Simulation summary

MACE-MPA-0 (machine-learned potential) gives Al2BaO6Pb (P4/mmm) a volume of 12 Å³ per atom.
DFT (LDA) predicts that ordered Ga0.5Al0.5N (P3m1) (-1% uniaxial strain parallel to [11-20]) has a volume of 11 Å³ per atom.
PET-OMat-S (machine-learned potential) predicts that Ge2ZrSiO6 (Pmm2) has a volume of 13 Å³ per atom.
DFT-PBEsol gives Nb2Si3C5 (R3m) a volume of 12 Å³ per atom.